First-principles data

Calculations on Y2Rh3Ge (R-3m) with DFT (r2SCAN) yield a spin polarization of the current (negative for minority spin) of 0.00 %, a min. plasma freq. over all directions of 3.48 eV, a largest principal plasma frequency of 5.74 eV, a resistivity–mean free path product of 13.5 10⁻¹⁶ Ω m², a ρ × λ (best axis) of 8.2 10⁻¹⁶ Ω m² and a ρλ figure of merit along the least favorable axis of 20.1 10⁻¹⁶ Ω m².

With DFT (r2SCAN), we obtain for the (11-20) facet of ZnAlAsSe (R3m) an IP of 5.8 eV.

With Boltzmann equation in r²SCAN+rVV10, we obtain for La<sub>2</sub>GeCl<sub>2</sub> (P-3m1) a relative coherence contribution to the lattice thermal conductivity at 300 K (BTE, r2SCAN) of 3.83 %, a lattice thermal conductivity anisotropy ratio κ<sub>max</sub>/κ<sub>min</sub> at 300 K (BTE, r2SCAN) of 1.69, a lattice thermal conductivity along the least conductive direction at 300 K (BTE, r2SCAN) of 1.84 W/(m K), a r2SCAN BTE mode-averaged phonon linewidth normalized by frequency at 300 K of 2.12 % and a mean κ<sub>lat</sub> at T = 300 K obtained by solving the phonon Boltzmann equation with r2SCAN force constants of 2.70 W/(m K).

With r²SCAN+DMFT at 600 K with no U on the anions, paramagnetic, we obtain for Li<sub>5</sub>MoO<sub>5</sub> (C2/m) a first plasmon energy from dynamical mean-field theory, for the best-conducting or mean polarisation of 1.13 eV.

Calculations on CdIn4Sb4Se (R3m) with r²SCAN+rVV10 yield a mass density of 5.64 g cm⁻³, an E<sub>hull</sub> (compound itself excluded from the hull) of 18 meV per atom and an E<sub>coh</sub> of 2.87 eV atom⁻¹.

Calculations on CaHgIn<sub>2</sub> (I4/mmm) with DFT (r2SCAN) yield a formation energy of -0.4 eV atom⁻¹.

With DFT (r2SCAN), we obtain for AgNO<sub>3</sub> (lunar caustic) (R3c) a shear modulus of 8 GPa and an elastic modulus (E) of 22 GPa.

Calculations on PbSi3O8 (P3221) with hybrid DFT (HSE06) yield an average volume per atom of 14 Å^3/atom.